Computed values

* MgCo6SbAs3 (P-6m2): r²SCAN states at the Fermi level per eV per atom of its element (Co 3d) 0.54, states at the Fermi level per eV per atom of its element (Sb 5s) 0.027, states at the Fermi level per eV per atom of its element (Sb 5p) 0.19, states at the Fermi level per eV per atom of its element (As 4s) 0.026, states at the Fermi level per eV per atom of its element (As 4p) 0.18
* Hf4GaC2Sb (P-6m2), recoil-free γ-ray resonance absorption by antimony-121: r²SCAN isomer shift against InSb (Sb) 0.32 mm/s, quadrupole coupling (Sb) 8.51 mm/s, field gradient Vzz (Sb) -19.4 ×10²¹ V/m², field gradient's asymmetry (Sb) 0.00
* CoGaSn2Te (P4/mmm): r²SCAN quadrupole coupling size (Ga) 104 MHz, highest NQR line (Ga) 52.0 MHz, field gradient Vzz (Sn) -51.0 ×10²¹ V/m², field gradient's asymmetry (Sn) 0.08, field gradient Vzz (Te) 7.86 ×10²¹ V/m², field gradient's asymmetry (Te) 0.00
* Sc4SnO (C2/c): r²SCAN interband ε2 (0.5 eV) 72, interband ε2 (0.75 eV) 38, interband ε2 (1 eV) 31, interband ε2 (1.25 eV) 24, interband ε2 (1.5 eV) 18, interband ε2 (2 eV) 14